Simulation summary

compound, case, method, remark, quadrupole coupling C_Q of ¹¹⁵In [MHz], field-gradient asymmetry η
amorphous indium gallium zinc oxide with an atomic ratio of In:Ga:Zn = 3:1:1, "In atom (bonded to 5 O; 3.93 Å from the defect) at an O vacancy (charge 0; the missing O was bonded to 1 In and 2 Ga; nearest metals In at 1.4 Å, Ga at 1.8 Å, Ga at 2.3 Å, In at 3.5 Å and In at 3.5 Å)", r²SCAN, "such values missed their lab check, which had only other elements; a learned potential made the glass; it may ionize in a larger cell", 66, 0.59